First-principles data

| crystal | system | theory | r(Mg-S) [Å] |
|---|---|---|---|
| gaseous MgS⁺ | doublet, cation of: magnesium monosulfide | ωB97X-D3(BJ) | 2.223 |